DFT results

| formula | space group | case | method | calculated min. direct gap [eV] | largest on-site spin moment [μ_B] |
|---|---|---|---|---|---|
| CsFeI3 | P63/mmc | spins alternating (0001) planes | HISS | 4.131 | 3.732 |